DFT results

K1 O1 (Cmce, No. 64), (110) surface plane, 4.8 Å thin film by SCAN+rVV10 (remark: doubtful: it includes the strain energy of another functional's geometry) -> surface energy per unit area 0.45 J/m^2
Br6 Hg2 Na1 Rb1 (R-3, No. 148), (11-20) surface plane, 7.1 Å thin film by PBEsol+D3 (remark: doubtful: it includes the strain energy of another functional's geometry) -> surface energy per unit area 0.23 J/m^2